First-principles data

* AuSrBaO₂I (C2/m): DFT-r2SCAN average distance between Ba and its 3 nearest neighbours 2.591 Å, average distance between Sr and its 3 nearest neighbours 2.445 Å